DFT-HSE06 run on wurtzite AlN in P63mc, C on Al's site, charge +2, spin 1/2, about Cs symmetry, nucleus: Al with 4 N at 1.85 to 2.04 Å, 5.15 Å from the atom with the most spin, mean of 2 alike finished: ²⁷Al C_Q = 12.5 MHz, EFG asymmetry parameter η = 0.26, site spin magnetisation (Voronoi-cell integration) = 0.000 electrons
PBEsol on HSE06 geometries run on sapphire (alumina), Al-site Fe, charge -2, spin 3/2, about C3 symmetry, nucleus: Al with 6 O at 1.83 to 1.99 Å, 3.38 Å from the atom with the most spin, mean of 3 alike finished: ²⁷Al C_Q = -6.90 MHz, site spin magnetisation (Voronoi-cell integration) = 0.001 electrons